Computed values

compound	space group	system	theory	remark	ΔV$_{rel}$ (q = +1, E$_{F}$ = E$_{V}$) [Å3]	trace of the relaxation volume tensor for q = +1, E$_{F}$ at the CBM [Å3]	sensitivity of the defect formation energy to biaxial tensile strain in the (001) plane, charge state +1, electron chemical potential at the VBM [meV/%]	rate of change of the formation energy with uniaxial-stress tensile strain along [100], q = +1, Fermi energy at the valence band edge, lowest value over orientations [meV/%]	max. dE_f/dε over orientations (uniaxial stress ∥ [100], tensile ε > 0, q = +1, E$_{F}$ = E$_{VBM}$) [meV/%]
HfSiO4	I41/amd	N on O's site next to a vacancy of O, in its lowest form at each charge	DFT (r2SCAN)	not checked against measurements	2.3	6.3	-53	-82	32